Computed values

ωB97M-V//ωB97X-D3(BJ) (ωB97X-V for some structures) predicts that the reactant-side complex in the gas-phase protolytic ligand exchange ReCl₅ + HN(CH₃)₂ → Re(N(CH₃)₂)Cl₄ + HCl (2S+1 = 3) (remark: not checked against measurements; strong spin-orbit coupling is left out) has a ΔH(298 K) relative to separated reactants of -133.1 kJ/mol.
PW6B95-D3(BJ)//ωB97X-D3(BJ) predicts that an intermediate minimum on the potential energy surface for the gas-phase ligand exchange Ga(C₂H₅)₂(CH₃) + Al(CH₃)₃ → Ga(C₂H₅)(CH₃)₂ + Al(C₂H₅)(CH₃)₂ (singlet state, old and new bonds both present) (remark: not checked against measurements) has a ΔH(298 K) relative to separated reactants of -63.6 kJ/mol.
ωB97M-V//ωB97X-D3(BJ) gives the product adduct in the gas-phase ligand-exchange reaction of SiH₃N(CH₃)₂ with BBr₃ to give SiH₂BrN(CH₃)₂ and BHBr₂ (spin singlet) (remark: not checked against measurements) a ΔH(298 K) relative to separated reactants of -153.8 kJ/mol.
PBE0-D3(BJ)//ωB97X-D3(BJ) gives the RC of CoCl₂ + N₂O -> CoOCl₂ + N₂ (gas-phase oxygen transfer) (quartet spin state) (remark: not checked against measurements) a ΔH(298 K) relative to separated reactants of -24.5 kJ/mol.
ωB97M-V//ωB97X-D3(BJ) predicts that the reactant complex of the gas-phase ligand exchange AlH(CH3)2 + Si(CH3)3(N(CH3)2) → Al(N(CH3)2)(CH3)2 + SiH(CH3)3 (singlet) (remark: not checked against measurements) has a ΔH(298 K) relative to separated reactants of -110.9 kJ/mol.
PW6B95-D3(BJ)//ωB97X-D3(BJ) predicts that the product adduct in the gas-phase ligand-exchange reaction of Hf(C₂H₅)Cl₃ with Zn(C₂H₅)₂ to give Hf(C₂H₅)₂Cl₂ and Zn(C₂H₅)Cl (spin singlet) (remark: not checked against measurements) has a ΔH(298 K) relative to separated reactants of -38.5 kJ/mol.
PBE0-D3(BJ)//ωB97X-D3(BJ) gives the reactant complex of the gas-phase protolysis Al(CH3)3 + (CH3)2NNH2 → Al(CH3N(CH3)NH)(CH3)2 + CH4 (singlet) (remark: not checked against measurements) a ΔH(298 K) relative to separated reactants of -109.2 kJ/mol.
r2SCAN-D4//ωB97X-D3(BJ) gives an intermediate of the gas-phase ligand exchange HfF4 + In(CH3)3 → Hf(CH3)F3 + In(CH3)2F (singlet, with both the old and the new bonds) (remark: not checked against measurements) a ΔH(298 K) relative to separated reactants of -51.0 kJ/mol.
PBE0-D3(BJ)//ωB97X-D3(BJ) gives the reactant-side complex in the gas-phase protolytic ligand exchange MoI₄ + HN(CH₃)₂ → Mo(N(CH₃)₂)I3 + HI (2S+1 = 3) (remark: not checked against measurements) a ΔH(298 K) relative to separated reactants of -96.9 kJ/mol.
PW6B95-D3(BJ)//ωB97X-D3(BJ) predicts that the product complex of the gas-phase protolysis Ni(CH2CHCH2)Cp + H2O2 → Ni(OOH)Cp + CH3CHCH2 (singlet) (remark: not checked against measurements) has a ΔH(298 K) relative to separated reactants of -23.6 kJ/mol.
PBE0-D3(BJ)//ωB97X-D3(BJ) gives the product-side complex on the gas-phase silylation pathway from RhCl₃ + SiH₂Cl₂ to Rh(SiHCl₂)Cl₂ + HCl (spin singlet) (remark: not checked against measurements; a ground state's spin is unsure) a ΔH(298 K) relative to separated reactants of -167.4 kJ/mol.
PBE0-D3(BJ)//ωB97X-D3(BJ) gives the reactant complex of the gas-phase ligand exchange Ru(CH3)Cp(CO)2 + AlCl3 → RuCpCl(CO)2 + Al(CH3)Cl2 (spin singlet) (remark: not checked against measurements) a ΔH(298 K) relative to separated reactants of -67.3 kJ/mol.